Calculated properties

With PBEsol, we obtain for CdHgSeTe in P3m1 (remark: doubtful: it includes the strain energy of another functional's geometry) an E_f of -0.28 eV/atom.

Calculations on A-type Y2O3 in P-3m1 with PBE yield a B_0 of 140 GPa. As measured, Y2O3 (Ia-3) has a bulk modulus of 143 GPa.

Calculations on RuNbO4 in Cmmm with PBE yield a unit-cell edge length a of 6.696 Å, a cell length b of 6.735 Å, a cell length c of 3.048 Å, a D_calc of 6.233 g cm⁻³, an average nearest-neighbor distance ⟨d_NN⟩ of 2.014 Å and a shortest center-to-vertex distance in the Nb coordination polyhedron of 2.006 Å.

Calculations on Ti3MoSi3Ge in Pm (+2% biaxial strain in the (001) plane, other dimensions held) with PBEsol yield a mean density of states in a window of roughly ±0.2 eV centred on E_F of 0.628 states/eV per atom, a strain energy per atom of 9.045 meV atom⁻¹ and an average of the two in-plane principal stresses (tension taken as positive) of 5.344 GPa.

Calculations on GaB2Al3N6 in P31m with PET-OMat-S (machine-learned potential) (remark: without LO-TO splitting) yield an ω_max(Γ) of 913 cm⁻¹.

Calculations on Al₄Bi₂AsSb in P4̄2m with r2SCAN yield a volume per atom of 28.9 Å³/atom.

Calculations on ScBi2FeO6 in R3 (+2.4% uniaxial strain along [0001]) with MACE-MPA-0 (machine-learned potential) yield a volume per atom of 13.9 Å³/atom.

With SevenNet-0 (machine-learned potential), we obtain for NaAgS in Pnma (pressurized to 4 GPa) a volume per atom of 18.2 Å³/atom.